Calculated properties

formula	symmetry	case	method	result
Mg2MnF6	P42/mnm	temperature: 300, grain: 20	r²SCAN+U+rVV10	Γ_4ph/Γ_total of heat-carrying phonons at 300 K (r2SCAN+U, BTE) 10.4 %; r2SCAN+U BTE phonon MFP at 50% thermal conductivity accumulation at 300 K 15.7 nm
orthorhombic LaMoO3	Pnma	temperature: 300	r²SCAN+U	Γ_4ph/Γ_total of heat-carrying phonons at 300 K (r2SCAN+U, BTE) 8.1 %; r2SCAN+U BTE phonon MFP at 50% thermal conductivity accumulation at 300 K 40.6 nm
monoclinic Ca2VO3	C2/m	temperature: 300, grain: 20	r²SCAN+U	Γ_4ph/Γ_total of heat-carrying phonons at 300 K (r2SCAN+U, BTE) 4.6 %; r2SCAN+U BTE phonon MFP at 50% thermal conductivity accumulation at 300 K 82.9 nm
triclinic Lu2V2O7	P-1	temperature: 300	r²SCAN+U	Γ_4ph/Γ_total of heat-carrying phonons at 300 K (r2SCAN+U, BTE) 5.0 %; r2SCAN+U BTE phonon MFP at 50% thermal conductivity accumulation at 300 K 54.6 nm
monoclinic VB2O4	P21/c	temperature: 300, grain: 50	r²SCAN+U+rVV10	Γ_4ph/Γ_total of heat-carrying phonons at 300 K (r2SCAN+U, BTE) 6.4 %; r2SCAN+U BTE phonon MFP at 50% thermal conductivity accumulation at 300 K 41.3 nm; r²SCAN+U+vdW polycrystal-to-single-crystal lattice thermal conductivity ratio at 300 K and 50 nm grain size 56.1 %
tetragonal Mg3NiO4	I4/mmm	temperature: 300, grain: 20	r²SCAN+U	Γ_4ph/Γ_total of heat-carrying phonons at 300 K (r2SCAN+U, BTE) 5.7 %; r2SCAN+U BTE phonon MFP at 50% thermal conductivity accumulation at 300 K 213.9 nm
rhombohedral Gd3CuO6	R-3	temperature: 300	r²SCAN+U	Γ_4ph/Γ_total of heat-carrying phonons at 300 K (r2SCAN+U, BTE) 3.0 %; r2SCAN+U BTE phonon MFP at 50% thermal conductivity accumulation at 300 K 82.9 nm
triclinic NaMn3(CO3)4	P-1	temperature: 300	r²SCAN+U	Γ_4ph/Γ_total of heat-carrying phonons at 300 K (r2SCAN+U, BTE) 10.9 %; r2SCAN+U BTE phonon MFP at 50% thermal conductivity accumulation at 300 K 14.4 nm